DFT results

Q: What does r2SCAN molecular dynamics give for one impact of a neutral 25 eV Ar atom on Ge(100)-(2×1), with one Cl on each dimer atom (incident along the normal, aimed at a point 0.1 Å from the highest Ge atom, on a line that passes 0.70 Å from Cl 2.0 Å above the top and 0.10 Å from Ge at the top, slab at 0 K) (remark: not checked against measurements; one trajectory, not a mean)?
A: The kinetic energy of the scattered Ar is 0.31 eV, the E_out/Ein for reflected Ar is 1.2 %, the θf (scattered Ar, from normal) is 17 deg and the total scattering angle of reflected Ar with respect to the incident beam direction is 163 deg.